First-principles data

DFT-r2SCAN gives Cu4FeSc5 (space group #123) a plasma frequency of 4.75 eV, a rms Fermi velocity of 4.25 ×10⁵ m/s, a resistivity times mean free path of 10.1 ×10⁻¹⁶ Ω m², a lowest plasma frequency of 3.96 eV, a highest plasma frequency of 5.10 eV and a resistivity times mean free path along best axis of 8.66 ×10⁻¹⁶ Ω m².

DFT-r2SCAN predicts that AuGa4Pt3Sr2 (space group #115) has a plasma frequency of 4.61 eV, a rms Fermi velocity of 5.99 ×10⁵ m/s, a resistivity times mean free path of 14.3 ×10⁻¹⁶ Ω m², a lowest plasma frequency of 3.22 eV, a highest plasma frequency of 5.17 eV and a resistivity times mean free path along best axis of 11.2 ×10⁻¹⁶ Ω m².

DFT-r2SCAN predicts that Fe3Si2Y (space group #191) has a plasma frequency of 1.67 eV, a rms Fermi velocity of 2.86 ×10⁵ m/s, a resistivity times mean free path of 51.6 ×10⁻¹⁶ Ω m², a lowest plasma frequency of 1.59 eV, a highest plasma frequency of 1.84 eV and a resistivity times mean free path along best axis of 48.9 ×10⁻¹⁶ Ω m².

DFT-r2SCAN gives La2MgPt4Sb3 (space group #115) a plasma frequency of 3.72 eV, a rms Fermi velocity of 5.11 ×10⁵ m/s, a resistivity times mean free path of 19.6 ×10⁻¹⁶ Ω m², a lowest plasma frequency of 3.34 eV, a highest plasma frequency of 3.90 eV and a resistivity times mean free path along best axis of 17.3 ×10⁻¹⁶ Ω m².

DFT-r2SCAN gives Ni5Se8 (space group F-43m) a plasma frequency of 2.94 eV, a rms Fermi velocity of 3.35 ×10⁵ m/s and a resistivity times mean free path of 20.8 ×10⁻¹⁶ Ω m².

DFT-r2SCAN gives ordered ScPdGa0.5Al1.5 (space group #8) a plasma frequency of 3.89 eV, a rms Fermi velocity of 4.88 ×10⁵ m/s, a resistivity times mean free path of 17.2 ×10⁻¹⁶ Ω m², a lowest plasma frequency of 3.04 eV, a highest plasma frequency of 4.58 eV and a resistivity times mean free path along best axis of 12.6 ×10⁻¹⁶ Ω m².

DFT-r2SCAN predicts that ordered W0.5Mo0.5MnP2 (space group #187) has a plasma frequency of 3.04 eV, a rms Fermi velocity of 3.33 ×10⁵ m/s, a resistivity times mean free path of 18.9 ×10⁻¹⁶ Ω m², a lowest plasma frequency of 2.84 eV, a highest plasma frequency of 3.13 eV and a resistivity times mean free path along best axis of 16.7 ×10⁻¹⁶ Ω m².

DFT-r2SCAN predicts that IrLa3Pd (space group #2) has a plasma frequency of 2.31 eV, a rms Fermi velocity of 2.56 ×10⁵ m/s, a resistivity times mean free path of 25.6 ×10⁻¹⁶ Ω m², a lowest plasma frequency of 2.03 eV, a highest plasma frequency of 2.57 eV and a resistivity times mean free path along best axis of 20.8 ×10⁻¹⁶ Ω m².

DFT-r2SCAN predicts that Au2PtSr3 (space group #65) has a plasma frequency of 4.89 eV, a rms Fermi velocity of 6.60 ×10⁵ m/s, a resistivity times mean free path of 14.6 ×10⁻¹⁶ Ω m², a lowest plasma frequency of 4.71 eV, a highest plasma frequency of 5.12 eV and a resistivity times mean free path along best axis of 13.5 ×10⁻¹⁶ Ω m².

DFT-r2SCAN gives ordered Ta0.5Nb0.5 (space group #65) a plasma frequency of 8.61 eV, a rms Fermi velocity of 6.18 ×10⁵ m/s, a resistivity times mean free path of 4.36 ×10⁻¹⁶ Ω m², a lowest plasma frequency of 8.52 eV, a highest plasma frequency of 8.76 eV and a resistivity times mean free path along best axis of 4.16 ×10⁻¹⁶ Ω m².

DFT-r2SCAN gives BaPd2As2 (space group I4/mmm) a plasma frequency of 4.09 eV, a rms Fermi velocity of 6.03 ×10⁵ m/s, a resistivity times mean free path of 19.1 ×10⁻¹⁶ Ω m², a lowest plasma frequency of 2.37 eV, a highest plasma frequency of 4.72 eV and a resistivity times mean free path along best axis of 14.7 ×10⁻¹⁶ Ω m².

DFT-r2SCAN gives β-IrSn4 a plasma frequency of 3.92 eV, a rms Fermi velocity of 6.51 ×10⁵ m/s, a resistivity times mean free path of 22.8 ×10⁻¹⁶ Ω m², a lowest plasma frequency of 3.54 eV, a highest plasma frequency of 4.09 eV and a resistivity times mean free path along best axis of 20.9 ×10⁻¹⁶ Ω m².

r2SCAN+rVV10 gives IrNiSr6 (space group #12) a plasma frequency of 2.03 eV, a rms Fermi velocity of 3.51 ×10⁵ m/s, a resistivity times mean free path of 44.2 ×10⁻¹⁶ Ω m², a lowest plasma frequency of 1.80 eV, a highest plasma frequency of 2.31 eV and a resistivity times mean free path along best axis of 33.7 ×10⁻¹⁶ Ω m².

DFT-r2SCAN gives ordered In1.75Ga0.25Sn (space group #12) a plasma frequency of 6.10 eV, a rms Fermi velocity of 9.02 ×10⁵ m/s, a resistivity times mean free path of 12.8 ×10⁻¹⁶ Ω m², a lowest plasma frequency of 5.43 eV, a highest plasma frequency of 6.76 eV and a resistivity times mean free path along best axis of 10.9 ×10⁻¹⁶ Ω m².

DFT-r2SCAN gives CaY3Rh4 (space group P4/mmm) a plasma frequency of 5.51 eV, a rms Fermi velocity of 8.05 ×10⁵ m/s, a resistivity times mean free path of 13.4 ×10⁻¹⁶ Ω m², a lowest plasma frequency of 5.45 eV, a highest plasma frequency of 5.55 eV and a resistivity times mean free path along best axis of 13.2 ×10⁻¹⁶ Ω m².

DFT-r2SCAN predicts that CrHfZn11 (space group #12) has a plasma frequency of 3.26 eV, a rms Fermi velocity of 4.90 ×10⁵ m/s, a resistivity times mean free path of 25.1 ×10⁻¹⁶ Ω m², a lowest plasma frequency of 2.82 eV, a highest plasma frequency of 3.70 eV and a resistivity times mean free path along best axis of 20.4 ×10⁻¹⁶ Ω m².

DFT-r2SCAN predicts that B6Fe22Ti (space group #225) has a plasma frequency of 1.98 eV, a rms Fermi velocity of 1.80 ×10⁵ m/s, a resistivity times mean free path of 31.1 ×10⁻¹⁶ Ω m² and a spin polarisation of current of 55 %.

DFT-r2SCAN predicts that AuMg2Zn6 (space group #12) has a plasma frequency of 6.15 eV, a rms Fermi velocity of 10.1 ×10⁵ m/s, a resistivity times mean free path of 14.1 ×10⁻¹⁶ Ω m², a lowest plasma frequency of 5.68 eV, a highest plasma frequency of 6.73 eV and a resistivity times mean free path along best axis of 12.0 ×10⁻¹⁶ Ω m².

DFT-r2SCAN gives Co2FeSc3 (space group #123) a plasma frequency of 4.63 eV, a rms Fermi velocity of 4.76 ×10⁵ m/s, a resistivity times mean free path of 12.6 ×10⁻¹⁶ Ω m², a lowest plasma frequency of 4.24 eV, a highest plasma frequency of 4.82 eV and a resistivity times mean free path along best axis of 11.0 ×10⁻¹⁶ Ω m².

r2SCAN+rVV10 gives Sc2ZrTe4 (space group C2/m) a plasma frequency of 1.48 eV, a rms Fermi velocity of 3.23 ×10⁵ m/s, a resistivity times mean free path of 74.6 ×10⁻¹⁶ Ω m², a lowest plasma frequency of 1.41 eV, a highest plasma frequency of 1.58 eV and a resistivity times mean free path along best axis of 67.2 ×10⁻¹⁶ Ω m².

DFT-r2SCAN gives SrAgSn2 (space group Cmcm) a plasma frequency of 4.08 eV, a rms Fermi velocity of 6.62 ×10⁵ m/s, a resistivity times mean free path of 21.1 ×10⁻¹⁶ Ω m², a lowest plasma frequency of 3.38 eV, a highest plasma frequency of 4.53 eV and a resistivity times mean free path along best axis of 17.0 ×10⁻¹⁶ Ω m².

DFT-r2SCAN predicts that NiSiZr4 (space group #124) has a plasma frequency of 2.16 eV, a rms Fermi velocity of 2.28 ×10⁵ m/s, a resistivity times mean free path of 26.9 ×10⁻¹⁶ Ω m², a lowest plasma frequency of 1.81 eV, a highest plasma frequency of 2.72 eV and a resistivity times mean free path along best axis of 19.4 ×10⁻¹⁶ Ω m².

DFT-r2SCAN predicts that Ti6Ir7Al16 (space group Fm-3m) has a plasma frequency of 2.48 eV, a rms Fermi velocity of 2.49 ×10⁵ m/s and a resistivity times mean free path of 21.5 ×10⁻¹⁶ Ω m².

r2SCAN+rVV10 predicts that Ca6PSSb2 (space group #14) has a plasma frequency of 0.82 eV, a rms Fermi velocity of 2.06 ×10⁵ m/s, a resistivity times mean free path of 164 ×10⁻¹⁶ Ω m², a lowest plasma frequency of 0.70 eV, a highest plasma frequency of 1.00 eV and a resistivity times mean free path along best axis of 120 ×10⁻¹⁶ Ω m².